First-principles data

Formula & Space group & Case & Functional & Remark & Result \\
\hline
tetragonal Ir2LaO2P2Y & P4mm, #99 & sulfur dopant on a phosphorus site (SP) (site 1 of 2), 1 in 8 & DFT (PBEsol) & - & electronic DOS in a window of about ±0.4 eV centered on the Fermi energy 0.285 states/eV per atom \\
tetragonal HfTe & P4/nmm, #129 & molybdenum dopant on a hafnium site (MoHf), 1 in 16 & rVV10 & - & electronic DOS in a window of about ±0.4 eV centered on the Fermi energy 0.609 states/eV per atom \\
trigonal CoCu2Ni & P3m1, #156 & palladium dopant on a cobalt site (PdCo), 25% Pd & DFT-LDA & - & electronic DOS in a window of about ±0.4 eV centered on the Fermi energy 0.902 states/eV per atom; degree of spin polarisation around EF -51.92 %; net spin magnetization integrated over the cell 6.601 μB; largest on-site spin moment 1.512 μB \\
orthorhombic Ga2IrZr & Cmcm, #63 & neutral boron interstitial (B_{i}), 32-atom cell & DFT (PBEsol) & - & electronic DOS in a window of about ±0.4 eV centered on the Fermi energy 0.399 states/eV per atom \\
hexagonal C3GaZr4 & P6_3/mmc, #194 & neutral carbon vacancy (VC) (site 1 of 2), 48-atom cell & HSE06 hybrid DFT & - & electronic DOS in a window of about ±0.4 eV centered on the Fermi energy 0.217 states/eV per atom \\
orthorhombic Au5SnY6 & Cmmm, #65 & neutral interstitial yttrium (Y_{i}), 36-atom cell & HSE06 hybrid DFT & - & electronic DOS in a window of about ±0.4 eV centered on the Fermi energy 0.508 states/eV per atom \\
tetragonal GaZnZr4 & I422, #97 & tin dopant on a gallium site (SnGa), 1 in 4 & r2SCAN meta-GGA & - & electronic DOS in a window of about ±0.4 eV centered on the Fermi energy 1.123 states/eV per atom \\
LaScI2Br2 & Pm & - & r2SCAN+D3(BJ) & - & electronic DOS in a window of about ±0.4 eV centered on the Fermi energy 0.652 states/eV per atom; Hill shear modulus 9.90 GPa; Hill Young's modulus EH 25.22 GPa; ΔE_mix vs. P21/m ScIBr and P21/m LaIBr 18.04 meV/atom; Hill-averaged Poisson ratio 0.274 \\
tetragonal Au2CuIn2Sn & P-4m2, #115 & lead dopant on an indium site (PbIn) (4-fold site), 1 in 8 & HISS & - & electronic DOS in a window of about ±0.4 eV centered on the Fermi energy 0.304 states/eV per atom \\
tetragonal AlHf2 & I4/mcm, #140 & - & vdW-DF-cx & - & electronic DOS in a window of about ±0.4 eV centered on the Fermi energy 1.079 states/eV per atom \\
Ta2NbRu & Fm-3m & neutral Nb vacancy, 32-atom cell & HSE06 hybrid DFT & - & electronic DOS in a window of about ±0.4 eV centered on the Fermi energy 0.594 states/eV per atom \\
InSb-IV & Cmcm & - & HSE12s & - & electronic DOS in a window of about ±0.4 eV centered on the Fermi energy 0.315 states/eV per atom \\
monoclinic P3W2 & C2/m, #12 & - & r2SCAN+SOC & - & electronic DOS in a window of about ±0.4 eV centered on the Fermi energy 0.331 states/eV per atom \\
monoclinic CrGaTa & C2/m, #12 & - & DFT (PBEsol) & - & electronic DOS in a window of about ±0.4 eV centered on the Fermi energy 0.752 states/eV per atom \\
rhombohedral Br6KRe & R-3, #148 & - & SCAN+rVV10 & - & electronic DOS in a window of about ±0.4 eV centered on the Fermi energy 0.396 states/eV per atom; degree of spin polarisation around EF 86.04 %; largest on-site spin moment 1.708 μB \\
rhombohedral Al3Pt4Sc & R-3m, #166 & neutral scandium vacancy (VSc), 32-atom cell & DFT (PBEsol) & - & electronic DOS in a window of about ±0.4 eV centered on the Fermi energy 0.346 states/eV per atom \\
tetragonal AgHfPd6 & P4/mmm, #123 & gold dopant on a silver site (AuAg), 1 in 4 & r2SCAN meta-GGA & - & electronic DOS in a window of about ±0.4 eV centered on the Fermi energy 0.735 states/eV per atom \\
cubic Ag7Al & Fm-3m, #225 & gallium dopant on an aluminum site (GaAl), 1 in 4 & HSE06 hybrid DFT & doubtful & electronic DOS in a window of about ±0.4 eV centered on the Fermi energy 0.203 states/eV per atom \\
rhombohedral V3WZr2 & R-3m, #166 & neutral vanadium-on-tungsten antisite, 24-atom cell & rVV10 & - & electronic DOS in a window of about ±0.4 eV centered on the Fermi energy 1.558 states/eV per atom \\
monoclinic Mo3S10Ta2 & Cm, #8 & - & HSE06+D3(BJ) & - & electronic DOS in a window of about ±0.4 eV centered on the Fermi energy 0.226 states/eV per atom \\
tetragonal Cu6NiZn & P4/mmm, #123 & neutral hydrogen interstitial (H_{i}), 32-atom cell & DFT (PBEsol) & - & electronic DOS in a window of about ±0.4 eV centered on the Fermi energy 0.346 states/eV per atom \\
monoclinic GaNi4Sc4Si3 & P2/m, #10 & - & DFT (PBEsol) & - & electronic DOS in a window of about ±0.4 eV centered on the Fermi energy 0.715 states/eV per atom; Hill shear modulus 81.55 GPa; Hill Young's modulus EH 206.0 GPa; maximum phonon frequency at Γ (simulation cell) 425.8 cm-1; ΔE_mix vs. Imma ScNiGa and Imma ScNiSi 3.828 meV/atom; Hill-averaged Poisson ratio 0.263 \\
Pt5AlSi & P4/mmm & neutral Pt vacancy (12-fold site), 28-atom cell & DFT-LDA & - & electronic DOS in a window of about ±0.4 eV centered on the Fermi energy 0.404 states/eV per atom \\
tetragonal AgBr3Rb & I4/m, #87 & - & HSE06 hybrid DFT & - & electronic DOS in a window of about ±0.4 eV centered on the Fermi energy 0.191 states/eV per atom \\
alpha-Cr & - & substitutional arsenic (AsCr), 1 in 32 & DFT (PBEsol) & - & electronic DOS in a window of about ±0.4 eV centered on the Fermi energy 0.751 states/eV per atom \\
γ-CuTi & P4/nmm, #129 & lithium dopant on a copper site (LiCu), 12.5% Li & r2SCAN meta-GGA & - & electronic DOS in a window of about ±0.4 eV centered on the Fermi energy 0.574 states/eV per atom \\
tetragonal B2Ta3 & P4/mbm, #127 & - & SCAN & - & electronic DOS in a window of about ±0.4 eV centered on the Fermi energy 0.263 states/eV per atom \\
SnGe6Si & R3m & neutral Sn interstitial, 32-atom cell & BEEF-vdW & - & electronic DOS in a window of about ±0.4 eV centered on the Fermi energy 0.151 states/eV per atom \\
hexagonal AlCu3La2 & P6_3/mmc, #194 & - & r2SCAN+SOC & - & electronic DOS in a window of about ±0.4 eV centered on the Fermi energy 0.467 states/eV per atom \\
Cu3SbS4 & Pmn21 & - & DFT (PBEsol) & - & electronic DOS in a window of about ±0.4 eV centered on the Fermi energy 0.335 states/eV per atom \\
D022 Al3Nb & - & - & WC & - & electronic DOS in a window of about ±0.4 eV centered on the Fermi energy 0.178 states/eV per atom \\
rhombohedral C4MoNbTi6 & R3m, #160 & lead dopant on a titanium site (PbTi) (site 1 of 2), 1 in 12 & SCAN+rVV10 & - & electronic DOS in a window of about ±0.4 eV centered on the Fermi energy 0.644 states/eV per atom \\